First-principles data

| compound | method | work of separation [J/m²] | shortest distance across [Å] | interface dipole [eV] |
|---|---|---|---|---|
| cubic SrF$_2$(110) deposited on orthorhombic ScAlN$_2$(010) [wurtzite (10-10)] | r2SCAN+rVV10 | 1.17 | 2.11 | -0.31 |